Computed values

Formula  Symmetry  Method  Result
Na4SnO3  Cc  r2SCAN  density 3.25 g/cm³; energy above competing phases -35 meV/atom; cohesive energy 3.55 eV/atom
CeLiF5  I41/a, No. 88  HSE06  calculated band gap 4.5 eV
ScWN3  R3c  r2SCAN  volume 12 Å³/atom
FeN3O3Cl  P63mc, No. 186  r2SCAN+U+rVV10  formation energy -0.1 eV/atom